formula	space group	case	method	remark	bulk elastic modulus [GPa]
cubic Ni<sub>3</sub>Nb	No. 221	-	MACE-MPA-0 (machine-learned potential)	-	199
CuIn5S4Se4	Cmm2	-	PET-OMat-S+D3(BJ) (machine-learned potential)	-	35
cubic HgY	No. 221	cell parameters taken from YZn	PBEsol	-	123
hexagonal ordered Ta<sub>0.5</sub>Nb<sub>0.5</sub>C	No. 187	-	LDA	-	310
tetragonal ordered PbHf<sub>0.5</sub>Ti<sub>0.5</sub>O<sub>3</sub>	No. 99	-	PBEsol	-	130
AsCd2I	#160	keeping the Cd2AsBr lattice	optB88-vdW	-	34
cubic CdMn	No. 221	-	RPBE	not the ground state	63
monoclinic SnGeSiN<sub>4</sub>	No. 6	-	PET-OMat-S (machine-learned potential)	-	145
cubic Laves phase Al<sub>2</sub>Lu	-	-	PBEsol	-	89
orthorhombic Sn<sub>8</sub>AuCo	No. 21	-	SevenNet-0 (machine-learned potential)	-	52
NbWCrSi6	I4mm	-	PET-OMat-S (machine-learned potential)	-	188
half-Heusler CoZrAs	-	-	LDA	-	179